| formula | space group | system | method | remark | result |
|---|---|---|---|---|---|
| Bi₂Cu₂LaS₂O₄ | I4/mmm | Cu(S) (q = 0) center, relative to the pure elements, supercell of 33 atoms | PET-MAD-S 1.6 (machine-learned potential) | doubtful: it includes the strain energy of another functional's geometry | formation enthalpy 2.2 eV |
| Ge₂TiSiO₈ | Pmmm | - | LAK | doubtful: it includes the strain energy of another functional's geometry | formation energy -2.4 eV atom⁻¹ |
| BaPd2P4 | I4/mmm | - | MN15-L | - | DOS within ~0.4 eV of E_F 0.249 states/eV per atom |
| CoPt4Cu3 | P1 | - | PBEsol | - | DOS within ~0.4 eV of E_F 0.908 states/eV per atom; spin polarization ratio near the Fermi energy -29.36 %; maximum local spin moment 1.804 μ_B |